With r²SCAN, we obtain for one H substituting for O in amorphous In-Ga-Zn oxide (In:Ga:Zn = 1:1:4) (mean value over the sites) (remark: a learned potential made the glass; not checked against measurements; leaves out levels buried in the valence band, so may be too shallow; some of its traps are shallow in r2SCAN, and may ionise in a larger cell) an ε_def − E_CBM (occupied Kohn-Sham level), q = -1 of -0.12 eV.
Calculations on oxygen vacancy in amorphous In–Zn–O (In:Zn = 1:5) (mean value over the sites) with HSE06 (relaxed in HSE06) (remark: a learned potential made the glass; probably too shallow; leaves out levels buried in the valence band, so may be too shallow; some of its traps are shallow in r2SCAN, and may ionise in a larger cell) yield an ε_def − E_CBM (occupied Kohn-Sham level), q = 0 of -0.97 eV.
With HSE06 (relaxed in HSE06), we obtain for one H substituting for O in amorphous In-Sn-Zn oxide (In:Sn:Zn = 3:1:2) (mean value over the sites) (remark: a learned potential made the glass; not checked against measurements; leaves out levels buried in the valence band, so may be too shallow; some of its traps are shallow in r2SCAN, and may ionise in a larger cell) an ε_def − E_CBM (occupied Kohn-Sham level), q = -1 of -0.62 eV.
Calculations on an O vacancy in amorphous In-Ga-Zn oxide (In:Ga:Zn = 3:2:1) (mean over 3 sites with 2 In + 1 Ga around the O site) with HSE (remark: a learned potential made the glass; probably too shallow; leaves out levels buried in the valence band; some of its traps are shallow in r2SCAN, and may ionise in a larger cell) yield an ε_def − E_CBM (occupied Kohn-Sham level), q = 0 of -0.69 eV.